{"formula": "Nb4V2Mo3", "sg": "P-3m1", "case": "(11-20)-oriented surface, 9.0 Å film", "xc": "HSE06", "work function [eV]": 4.61}